## Cd2B2O5 (P-1)
PBE results
ρ: 4.94 g/cc
decomposition energy (negative if stable): -5 meV atom⁻¹
cohesive energy: 5.14 eV atom⁻¹

## cesium cadmium sulfide Cs$_{2}$CdS$_{2}$ (Ibam)
r²SCAN results
net magnetization: 0.00 μ_B/atom